Simulation summary

Within r2SCAN, Cu5V2O10 in C2/m is found to have a density of 3.30 g/cm³, an energy above competing phases of 33 meV/atom and a cohesive energy of 4.82 eV/atom. As measured, Cu5V2O10 (stoiberite, P21/c) has a density of 4.96 g/cm³ (calculated from X-ray cell). Within r2SCAN, BaY2F8 in C2/m is found to have a density of 5.04 g/cm³, an energy above competing phases of -6 meV/atom and a cohesive energy of 6.01 eV/atom. Measurements on it find a density of 4.97 g/cm³ (monoclinic, single crystal). Within r2SCAN+U, BaNi2(PO4)2 in R-3, #148 is found to have a density of 4.73 g/cm³ and an energy above competing phases of -53 meV/atom. Within r2SCAN, LiTlCdCl4 in Cmc2_1, #36 is found to have a density of 4.34 g/cm³ and a cohesive energy of 2.93 eV/atom.